DFT results

formula	system	method	mean length of its Si-Si bonds to the surface (before the kick) [Å]	Si-I bond length within the group (before the kick) [Å]	total Bader charge of the group (before the kick) [e]
Si(111) with one Si-H bond per outermost atom, of which 7.8 per nm² are converted to Si-I	recoil ejection of SiI from the surface, kick along the outward normal to the group SiI as a whole, which has 3 Si-Si bonds to the surface and whose Si lies 2.45 Å below the highest atom, 1.15 nm² cell at 0 K	DFT-r2SCAN	2.35	2.45	0.00